With DFT (r2SCAN), we obtain for ZnGa₄Sn in No. 12 an interband imaginary permittivity ε″ at 3 eV of 11 and an interband imaginary permittivity ε″ at 5 eV of 2.3.